Crystal & Symmetry & Case & Theory & Remark & Result \\
\hline
CuAl2 & I4/mcm & V on Cu's site & DFT-r2SCAN & not checked against measurements; it's magnetic in only some functionals & formation energy relative to that of V's most stable site (extreme Cu-rich limit, where a native defect costs no energy) 1.30 eV; formation energy relative to that of V's most stable site (extreme Al-rich limit, where a native defect costs no energy) 0.00 eV; formation energy relative to that of V's most stable site (chemical potentials midway between their two extremes) 0.63 eV \\
nickel monosilicide (NiSi) & Pnma & substitutional vanadium on the Si site & RPBE & not checked against measurements; it's magnetic in only some functionals & formation energy relative to that of V's most stable site (extreme Ni-rich limit, where a native defect costs no energy) 0.00 eV; formation energy relative to that of V's most stable site (extreme Si-rich limit, where a native defect costs no energy) 3.10 eV; formation energy relative to that of V's most stable site (chemical potentials midway between their two extremes) 1.23 eV \\
CoSi & P213 & V on Si's site & RPBE & not checked against measurements & formation energy relative to that of V's most stable site (extreme Co-rich limit, where a native defect costs no energy) 0.00 eV; formation energy relative to that of V's most stable site (extreme Si-rich limit, where a native defect costs no energy) 1.09 eV; formation energy relative to that of V's most stable site (chemical potentials midway between their two extremes) 0.00 eV \\